Computed values

| compound | system | functional | remark | Gibbs free energy barrier at 25 °C (largest rise from the reactants or any preceding minimum) [kJ mol⁻¹] | log10 of the per-bond transition state theory rate in s⁻¹ at 25 °C in 1 M etchant |
|---|---|---|---|---|---|
| oxidation of the Si–Ge bond in the SiGe cluster model Si(GeH$_3$)(OH)$_2$-GeH$_3$ by H$_2$O$_2$ in aqueous solution | reactants plus 4 explicit H2O, etchant conc. 1 M, multistep oxidative route | LC-ωPBE-D3(BJ)/SMD//B3LYP-D4 | this method missed its lab check; ωB97M-V's barriers for Ge and SiGe are far above those from measured etch rates | 99.9 | -4.7 |